Computed values

Compound  Space group  Functional  Result
Zr6RuSe2  P-62m  r²SCAN  minimum Zr–Ru interatomic distance 2.63 Å; minimum Zr–Se interatomic distance 2.89 Å
CaLaNi6Pt2B2  P6/mmm, hexagonal  r²SCAN  calculated energy band gap 0.0 eV